Calculated properties

interstitial H at the coincidence interface of Si-terminated CoSi2(111) with Ti(0001), most stable site, one solute atom per 0.86 nm², matched at 7:12 surface cells, rotated by 10.9°, Ti strained by -2.2% and -2.2% / DFT (r2SCAN) (remark: an idealized interface, with no sites tried inside the Ti; the partner has distorted; the host has moments that may be an artifact; the interface was relaxed in a higher electronic state) / shortest H-Ti distance from the solute 1.86 Å / Hirshfeld magnetic moment of the H solute 0.00 μB / Voronoi polyhedral volume of the H solute atom 10.1 Å3